Computed values

Within PBEsol ΔSCF on r2SCAN+rVV10 geometries, a surface O atom (bonded to H and 2 Al, and to Al of the adsorbate; donating an H bond to O; 0.2 Å above the adsorbate-free surface's top heavy atom) beside the adsorbed product of the step O-SiMe3* + Al2Me6 → O-Al2Me5* + SiMe4 (earlier: SiMe3(NMe2) binds at O-H and loses NMe2 as HNMe2) on hydroxylated α-Al2O3(0001), with 15.3 bridging OH per nm² (coverage 0.73 per nm²) (remark: its lab check passed, but had no case like this; the product may have lower forms) is found to have an O 1s BE (vs. E_vac of the adsorbate-free surface, one-point calibration to experiment) of 536.14 eV and a ΔBE(O 1s) vs. the substrate peak of 1.80 eV.
An O atom (in O4Ru; bonded to Ru, and to C of the surface) of reacted RuO4 (turned into CH3O4Ru (with CH3 from the slab, on Si)) on amorphous SiO2 with 2.1 OSiMe3 and 2.1 OH per nm² (adsorbate coverage of 0.69 per nm²) was studied in r2SCAN ΔSCF on r2SCAN+rVV10 geometries (remark: its lab check passed, but had no case like this; one small patch, and a learned potential made the glass; the surface is metastable, as it has a lower form; other products may be lower), where its O 1s BE (vs. E_vac of the adsorbate-free surface, one-point calibration to experiment) equals 536.98 eV, its ΔBE(O 1s) vs. the substrate peak equals -0.60 eV, its initial-state contribution to the substrate-referenced oxygen 1s binding-energy shift equals 0.48 eV and its final-state contribution to the O 1s core-level shift relative to the substrate peak equals -1.08 eV.